Simulation summary

amorphous InGaZnO4 of low density (4.75 g/cm³), O atom (bonded to 1 In, 1 Ga and 1 Zn; 3.19 Å from the defect) at an O vacancy holding one H (charge +1; as H on metal; the missing O was bonded to 1 Ga and 3 Zn; nearest metals Ga at 1.7 Å, Zn at 2.0 Å, Zn at 2.3 Å, Zn at 2.6 Å and Ga at 3.8 Å) | HSE06 on r2SCAN geometries (remark: such values missed their lab check; a learned potential made the glass) | ¹⁷O C_Q: 6.04 MHz
amorphous In-Ga-Zn oxide (In:Ga:Zn = 5:1:6), O atom (bonded to 2 In and 2 Zn; 2.68 Å from the defect) at interstitial H (charge -1; as H on metal; nearest metals In at 2.1 Å, In at 2.2 Å, In at 2.2 Å, In at 2.9 Å and Zn at 2.9 Å) | LAK on r2SCAN geometries (remark: such values missed their lab check; a learned potential made the glass; usually not the lowest form at this charge) | ¹⁷O C_Q: 2.90 MHz
amorphous In-Ga-Zn-O (In:Ga:Zn = 1:4:1), O atom (bonded to 1 In and 2 Ga; 2.59 Å from the defect) at an O vacancy holding one H (charge +1; as H on metal; the missing O was bonded to 3 Ga; nearest metals Ga at 1.8 Å, Ga at 2.3 Å, Ga at 2.8 Å, Ga at 3.0 Å and Ga at 3.1 Å) | r2SCAN (remark: such values missed their lab check; a learned potential made the glass) | ¹⁷O C_Q: 6.48 MHz | η_Q: 0.61
amorphous In-Ga-O with In:Ga = 1:1, O atom (bonded to 1 In and 3 Ga; 2.81 Å from the defect) at interstitial H (charge -1; as H on metal; nearest metals Ga at 1.5 Å, In at 1.9 Å, In at 3.1 Å, Ga at 3.2 Å and Ga at 3.2 Å) | r2SCAN (remark: such values missed their lab check; a learned potential made the glass; usually not the lowest form at this charge) | ¹⁷O C_Q: -2.69 MHz | η_Q: 0.79
amorphous In-Ga-Zn-O (In:Ga:Zn = 4:1:1), O atom (bonded to 4 In; 3.20 Å from the defect) at an O vacancy holding two H (charge +2; as one H on metal and a hydroxyl; the missing O was bonded to 3 In and 1 Zn; nearest metals Zn at 1.9 Å, In at 2.1 Å, In at 2.2 Å, In at 2.4 Å and In at 3.6 Å) | LAK on r2SCAN geometries (remark: such values missed their lab check; a learned potential made the glass) | ¹⁷O C_Q: -1.02 MHz
Ga2O3 (amorphous), O atom (bonded to 3 Ga; 1.51 Å from the defect) at an O vacancy (charge +2; the missing O was bonded to 3 Ga; nearest metals Ga at 1.9 Å, Ga at 2.0 Å, Ga at 2.1 Å, Ga at 2.7 Å and Ga at 2.9 Å) | HSE06 on r2SCAN geometries (remark: such values missed their lab check; a learned potential made the glass) | ¹⁷O C_Q: 5.56 MHz
amorphous In-Ga-Zn-O (In:Ga:Zn = 2:1:1), O atom (bonded to 3 In and 1 Zn at 1.96 to 2.32 Å), defect-free, quenched sample 6 | r2SCAN with semicore states (remark: such values missed their lab check; a learned potential made the glass) | ¹⁷O C_Q: 2.29 MHz
amorphous In-Ga oxide (In:Ga = 3:1), O atom (bonded to 3 In and 1 Ga; 3.50 Å from the defect) at an O vacancy (charge +2; the missing O was bonded to 3 In; nearest metals In at 2.3 Å, In at 2.4 Å, In at 2.5 Å, In at 2.8 Å and Ga at 3.7 Å) | HSE06 on r2SCAN geometries (remark: such values missed their lab check; a learned potential made the glass) | ¹⁷O C_Q: 0.68 MHz
amorphous In-Ga-Zn-O (In:Ga:Zn = 1:3:2), O atom (bonded to 2 Ga and 1 Zn; 2.84 Å from the defect) at an O vacancy holding one H (charge +1; as H on metal; the missing O was bonded to 3 Ga; nearest metals Ga at 1.7 Å, Ga at 1.9 Å, Ga at 2.0 Å, Zn at 3.5 Å and Zn at 3.5 Å) | HSE06 on r2SCAN geometries (remark: such values missed their lab check; a learned potential made the glass) | ¹⁷O C_Q: 5.52 MHz
amorphous In-Ga-Zn-O (In:Ga:Zn = 1:1:2), O atom (bonded to 1 In and 3 Zn; 2.52 Å from the defect) at an O vacancy (charge 0; the missing O was bonded to 2 In and 2 Zn; nearest metals Zn at 1.7 Å, In at 1.8 Å, In at 2.5 Å, Zn at 2.6 Å and Zn at 3.5 Å) | LAK on r2SCAN geometries (remark: such values missed their lab check; a learned potential made the glass) | ¹⁷O C_Q: 2.01 MHz
In2O3 (amorphous), O atom (bonded to 4 In at 2.08 to 2.26 Å), defect-free, quenched sample 1 | HSE06 on r2SCAN geometries (remark: such values missed their lab check; a learned potential made the glass) | ¹⁷O C_Q: 2.15 MHz
amorphous In-Ga-Zn-O (In:Ga:Zn = 1:1:4), O atom (bonded to 2 In and 2 Zn; 1.88 Å from the defect) at interstitial H (charge +1; as a hydroxyl; nearest metals Zn at 2.4 Å, Ga at 2.5 Å, Zn at 2.7 Å, Zn at 2.7 Å and Zn at 2.7 Å) | LAK on r2SCAN geometries (remark: such values missed their lab check; a learned potential made the glass; includes a lasting rearrangement of the glass) | ¹⁷O C_Q: 2.93 MHz